Simulation summary

r2SCAN+U run on BiCu(PO4)2 [P21/m] finished: total magnetic moment per atom = 0.00 μ_B/atom
DFT-r2SCAN run on Ti2MnIr2AgGa2 [P-4m2] finished: total magnetic moment per atom = 0.00 μ_B/atom